DFT results

[vdW-DF-C09] calcium mercury germanide (CaHgGe) (space group Pnma): theoretical band gap Eg = 0.00 eV